With r²SCAN, we obtain for SnCu2S2Se [Cmc2_1] a density of 5.118 g/cm³, a mean distance to the nearest neighbour of 2.341 Å, a lattice constant a of 11.63 Å, a lattice constant b of 6.729 Å, a lattice constant c of 6.447 Å and a mean distance from Cu to its 4 nearest neighbours of 2.337 Å.

With r²SCAN, we obtain for Cd3ZnHg2O6 [C2/m] a density of 8.606 g/cm³, a mean distance to the nearest neighbour of 2.053 Å, a lattice constant a of 5.882 Å, a lattice constant b of 10.38 Å, a lattice constant c of 5.707 Å and a β of the conventional cell of 94.91 °.

Calculations on ZrGe3O8 [P2] with HSE06 yield a density of 6.130 g/cm³, a mean distance to the nearest neighbour of 1.868 Å, a lattice constant a of 4.544 Å, a lattice constant b of 5.341 Å, a lattice constant c of 4.887 Å and a β of the conventional cell of 93.19 °.

Calculations on AuBS2 [P2_1] with r²SCAN yield a density of 6.223 g/cm³, a mean distance to the nearest neighbour of 1.958 Å, a lattice constant a of 4.355 Å, a lattice constant b of 4.795 Å, a lattice constant c of 6.954 Å and a β of the conventional cell of 92.46 °.

With HSE06+D3, we obtain for SbS2 [C2/m] a density of 4.239 g/cm³, a mean distance to the nearest neighbour of 2.312 Å, a lattice constant a of 15.17 Å, a lattice constant b of 3.892 Å, a lattice constant c of 11.81 Å and a β of the conventional cell of 123.3 °.

With r²SCAN, we obtain for Na6Rb3Sb2AsO12 [I222] a density of 3.791 g/cm³, a mean distance to the nearest neighbour of 2.076 Å, a lattice constant a of 5.888 Å, a lattice constant b of 7.620 Å, a lattice constant c of 17.67 Å and a mean distance from Sb to its 4 nearest neighbours of 1.891 Å.

With GGA-PBEsol, we obtain for GaCd2LiTe4 [I-42m] a density of 5.324 g/cm³, a mean distance to the nearest neighbour of 2.685 Å, a lattice constant a of 6.408 Å, a lattice constant c of 12.33 Å and a mean distance from Cd to its 4 nearest neighbours of 2.797 Å.

With r²SCAN, we obtain for Sc3InCr2O12 [Amm2] a density of 4.253 g/cm³, a mean distance to the nearest neighbour of 1.867 Å, a lattice constant a of 5.499 Å, a lattice constant b of 5.477 Å, a lattice constant c of 14.15 Å and a mean distance from In to its 6 nearest neighbours of 2.181 Å.

With r²SCAN, we obtain for La3YSi4 [Amm2] a density of 5.149 g/cm³, a mean distance to the nearest neighbour of 2.798 Å, a lattice constant a of 6.552 Å, a lattice constant b of 4.495 Å, a lattice constant c of 13.53 Å and a mean distance from La to its 6 nearest neighbours of 3.167 Å.

Calculations on InGa3Sb4 [Pm-3m] with r²SCAN yield a density of 6.759 g/cm³, a mean distance to the nearest neighbour of 2.920 Å, a lattice constant a of 5.841 Å, a mean distance from In to its 6 nearest neighbours of 2.920 Å and a mean distance from Ga to its 6 nearest neighbours of 2.920 Å.

Calculations on ordered BeHg0.5Zn0.5Te1.25Se0.75 [Cm] with r²SCAN yield a density of 6.002 g/cm³, a mean distance to the nearest neighbour of 2.441 Å, a lattice constant a of 28.39 Å, a lattice constant b of 4.102 Å, a lattice constant c of 7.076 Å and a β of the conventional cell of 104.3 °.

Calculations on ordered ZnAl0.5Ga1.5Se4 [R-3m] with GGA-PBEsol yield a density of 5.521 g/cm³, a mean distance to the nearest neighbour of 2.486 Å, a lattice constant a of 7.518 Å, a lattice constant c of 18.41 Å, a mean distance from Ga to its 6 nearest neighbours of 2.578 Å and a mean distance from Al to its 6 nearest neighbours of 2.553 Å.

Calculations on Rh9Ta2Pu [P-3m1] with GGA-PBEsol yield a density of 14.45 g/cm³, a mean distance to the nearest neighbour of 2.720 Å, a lattice constant a of 5.491 Å, a lattice constant c of 6.742 Å, a mean distance from Pu to its 12 nearest neighbours of 2.767 Å and a mean distance from Ta to its 12 nearest neighbours of 2.738 Å.

With r²SCAN, we obtain for NbVAu10 [C2/m] (remark: not the ground state) a density of 16.74 g/cm³, a mean distance to the nearest neighbour of 2.838 Å, a lattice constant a of 8.490 Å, a lattice constant b of 8.100 Å, a lattice constant c of 6.463 Å and a β of the conventional cell of 109.3 °.

With r²SCAN, we obtain for SnHgPb2TeSe3 [Pm] a density of 7.773 g/cm³, a mean distance to the nearest neighbour of 2.892 Å, a lattice constant a of 7.640 Å, a lattice constant b of 4.298 Å, a lattice constant c of 7.707 Å and a β of the conventional cell of 112.0 °.

With GGA-PBEsol, we obtain for EuCaGeAs2 [Cm] a density of 5.737 g/cm³, a mean distance to the nearest neighbour of 2.701 Å, a lattice constant a of 19.00 Å, a lattice constant b of 4.016 Å, a lattice constant c of 6.288 Å and a β of the conventional cell of 90.06 °.

Calculations on Ni2PdB [Cmcm] with r²SCAN yield a density of 9.489 g/cm³, a mean distance to the nearest neighbour of 2.089 Å, a lattice constant a of 2.962 Å, a lattice constant b of 8.319 Å, a lattice constant c of 6.665 Å and a mean distance from Pd to its 15 nearest neighbours of 2.625 Å.

With r²SCAN, we obtain for HgAg2GeTe3S [P1] a density of 6.320 g/cm³, a mean distance to the nearest neighbour of 2.522 Å, a lattice constant a of 6.218 Å, a lattice constant b of 6.324 Å, a lattice constant c of 7.428 Å and a mean distance from Te to its 4 nearest neighbours of 2.769 Å.

With r²SCAN, we obtain for ordered Cd0.75Hg0.25Se0.25S0.75 [Amm2] a density of 5.592 g/cm³, a mean distance to the nearest neighbour of 2.568 Å, a lattice constant a of 4.217 Å, a lattice constant b of 8.437 Å, a lattice constant c of 11.90 Å and a mean distance from S to its 4 nearest neighbours of 2.561 Å.

With r²SCAN, we obtain for Co6NiAgCu4 [Cm] a density of 9.198 g/cm³, a mean distance to the nearest neighbour of 2.462 Å, a lattice constant a of 7.156 Å, a lattice constant b of 7.191 Å, a lattice constant c of 5.715 Å and a β of the conventional cell of 108.0 °.

Calculations on Ta2CdBr6 [C2/m] with r2SCAN+D3(BJ) yield a density of 6.885 g/cm³, a mean distance to the nearest neighbour of 2.699 Å, a lattice constant a of 15.13 Å, a lattice constant b of 3.534 Å, a lattice constant c of 9.006 Å and a β of the conventional cell of 107.2 °.

With HSE06, we obtain for Al2GaIn2BAs6 [Cm] a density of 4.949 g/cm³, a mean distance to the nearest neighbour of 2.366 Å, a lattice constant a of 20.67 Å, a lattice constant b of 3.984 Å, a lattice constant c of 7.002 Å and a β of the conventional cell of 108.7 °.

Calculations on PtFeZr2SbAs [Cc] with HSE06 yield a density of 9.280 g/cm³, a mean distance to the nearest neighbour of 2.554 Å, a lattice constant a of 8.653 Å, a lattice constant b of 8.653 Å, a lattice constant c of 7.376 Å and a β of the conventional cell of 125.3 °.

Calculations on Ta2SnS6 [P-1] with r2SCAN+D3(BJ) yield a density of 6.061 g/cm³, a mean distance to the nearest neighbour of 2.498 Å and a mean distance from Sn to its 4 nearest neighbours of 2.711 Å.